a-InGaZnO4 obtained at a quenching rate of 3 K ps⁻¹, O atom (bonded to 1 In, 1 Ga and 1 Zn at 1.84 to 2.17 Å), defect-free, melt-quenched sample 8 / r²SCAN (remark: such values missed their lab check; a learned potential made the glass) / ¹⁷O quadrupolar coupling constant C_Q: -3.68 MHz / EFG asymmetry parameter η: 0.64